Compound & System & Theory & Remark & Spin-up minus spin-down s-electron count in the atomic PAW sphere [electrons] & p-electron spin moment of the atom within its PAW sphere [electrons] & n$_{d}$↑ − n$_{d}$↓ in the atom's PAW sphere [electrons] \\
\hline
InGaZnO$_{4}$ with an amorphous structure & Ga atom (neighbours O at 1.78, 1.85 and 1.87 Å; nearest metal Zn at 2.81 Å; 1.7 Å from the defect) with the most spin in its sphere at an O vacancy (charge +1; the missing O was bonded to 2 In, 1 Ga and 1 Zn; nearest metals Ga at 1.7 Å, In at 2.4 Å, Zn at 2.6 Å, In at 2.8 Å and Zn at 3.2 Å) & LAK on r²SCAN geometries & a learned potential made the glass; this form is never the stable one in HSE06 & 0.086 & 0.094 & 0.007 \\